| compound | space group | case | theory | remark | result |
|---|---|---|---|---|---|
| GaI4NaRb2 | P2/m, #10 | at 1 GPa | HSE06 | - | calculated minimum vertical band gap 3.803 eV |
| Be2MgS2Se | Cc, #9 | - | optB86b-vdW | - | E_form -1.18 eV atom⁻¹ |
| Cu2GeSTe2 | Imm2, #44 | - | PBEsol | without LO-TO splitting | maximum zone-center phonon frequency (no LO-TO splitting) 303 1/cm |
| B6Ti2W | R-3m, #166 | - | r2SCAN | - | E_form -0.83 eV atom⁻¹ |